{"compound": "6R-CaSi2", "space_group": "R-3m", "system": "(11-20) surface, 9.7 Å film", "method": "PBE", "surface energy [J/m²]": 0.91}
{"compound": "hexagonal MgCsCl₃", "method": "PBE+D3(BJ)", "formation energy [eV per atom]": -2.11}
{"compound": "GaInC₃N₆", "space_group": "R3c", "method": "PBE+D4", "mean electron effective mass [electron masses]": 0.93}
{"compound": "Ti₃TaSi₄", "space_group": "Pmmm", "system": "neutral Ti vacancy (site 1 of 3), 32-atom cell, μi = μi(pure element)", "method": "PBEsol", "formation energy [eV]": 2.07}
{"compound": "(110) InAgTe₂ surface", "space_group": "I4̄2d", "system": "9.1 Å thick film", "method": "r2SCAN", "mean distance to the nearest neighbour [Å]": 2.750, "distance between the film's outermost nuclei [Å]": 7.818, "shortest distance between two atoms [Å]": 2.699}
{"compound": "ordered Si₀.₇₅Ge₀.₂₅O₂", "space_group": "Cmmm", "system": "Al on the Si site (site 2 of 2), 1 of 6 replaced", "method": "r2SCAN", "lattice constant a [Å]": 5.993, "lattice constant b [Å]": 6.079, "lattice constant c [Å]": 5.481, "mean distance from the doped site to its 6 nearest neighbours [Å]": 1.862, "change in volume per atom [%]": 1.872}
{"compound": "Ga₅InP₆", "space_group": "Cm", "method": "MACE-MPA-0 (machine-learned potential)", "volume [Å³ per atom]": 21.8}
{"compound": "GeSb₂Te₄", "space_group": "R3m", "system": "I on the Te site (next to 3 Sb), 1 of 16 replaced", "method": "r2SCAN", "lattice constant a [Å]": 4.288, "lattice constant c [Å]": 43.29, "mean distance from the doped site to its 3 nearest neighbours [Å]": 3.226, "change in volume per atom [%]": 1.478}
{"compound": "MoSeTe", "space_group": "Pm", "method": "PBE+D3(BJ)", "density of states within about 0.4 eV of the Fermi level [states/eV per atom]": 0.342}
{"compound": "Hf3As2S3", "space_group": "P-62m", "system": "neutral As vacancy, 24-atom cell", "method": "r2SCAN", "density of states within about 0.4 eV of the Fermi level [states/eV per atom]": 0.202}
{"compound": "GaInO₃", "space_group": "R3c", "method": "PBEsol", "shear modulus (Hill average) [GPa]": 75.55, "Young's modulus (Hill average) [GPa]": 198.3, "elastic constant C11 [GPa]": 325.2, "elastic constant C12 [GPa]": 158.7, "elastic constant C13 [GPa]": 104.4, "elastic constant C33 [GPa]": 236.7}
{"compound": "ordered GaTe₀.₂₅Se₀.₂₅S₀.₅", "space_group": "P3m1", "system": "Br on the Se site, 1 of 4 replaced", "method": "PBE+D3(BJ)", "substitution energy [eV]": 0.77}
{"compound": "BiSbI₂Br₄", "system": "two-dimensional (2D) nanosheet", "method": "PBE", "mean distance to the nearest neighbour [Å]": 2.906, "height between the outermost atoms [Å]": 3.772, "lattice constant a [Å]": 7.510, "lattice constant b [Å]": 12.78, "mean distance from I to its 2 nearest neighbours [Å]": 3.072, "mean distance from Br to its 2 nearest neighbours [Å]": 2.888}
{"compound": "In₆TeSSe₄", "space_group": "Cm", "method": "SevenNet-l3i5+D3(BJ) (machine-learned potential)", "bulk modulus [GPa]": 26}
{"compound": "(101) In surface", "space_group": "I4/mmm", "system": "13.5 Å thick film", "method": "PBE", "surface energy [J/m²]": 0.34, "experimental value": "In (I4/mmm): mean surface energy = 0.63 J/m² (generally measured just below melting point)"}
{"compound": "CoAgAs4", "space_group": "R-3m", "method": "MACE-MPA-0 (machine-learned potential)", "volume [Å³ per atom]": 18.7}
{"compound": "Al2ZnO4 spinel", "space_group": "Fd-3m", "method": "PBE", "lattice constant a [Å]": 8.177, "density [g/cm³]": 4.454, "mean distance to the nearest neighbour [Å]": 1.939, "mean distance from Zn to its 4 nearest neighbours [Å]": 1.975, "experimental value": "a = 8.12 Å (gahnite, spinel), density = 4.58 g/cm³ (spinel)"}
{"compound": "α-GaLiO₂", "system": "neutral interstitial H atom, 28-atom supercell", "method": "LDA", "calculated widest gap near the Fermi level [eV]": 4.110, "calculated gap between filled and empty levels [eV]": 0.000, "experimental value": "undoped GaLiO2 (orthorhombic, Pna21): band gap = 5.6 eV"}
{"compound": "(100) Al₃Li surface", "space_group": "I4/mmm", "system": "12.1 Å thick film", "method": "PBE", "surface energy [J/m²]": 0.90}
{"compound": "Al₂GaN₃", "space_group": "P3m1", "method": "PBEsol", "lattice constant a [Å]": 3.124, "lattice constant c [Å]": 7.650}
{"compound": "ZnAl6", "space_group": "R-3m", "system": "neutral Al vacancy (site 2 of 3), 28-atom cell, Al-rich", "method": "MACE-MPA-0 (machine-learned potential)", "formation energy [eV]": 0.69}
{"compound": "(110) TlAs surface", "space_group": "F4̄3m", "system": "11.2 Å thick film", "method": "r2SCAN", "electron affinity [eV]": 4.67}
{"compound": "fcc Al", "system": "neutral interstitial C atom, 27-atom cell, μi = μi(pure element)", "method": "PBE", "remark": "doubtful: it includes the strain energy of another functional's geometry", "formation energy [eV]": 1.47}
{"compound": "ordered WSe₁.₅Te₀.₅", "space_group": "C2/m", "method": "PET-OMat-S (machine-learned potential)", "remark": "doubtful: it includes the strain energy of another functional's geometry", "formation energy [eV per atom]": -0.41}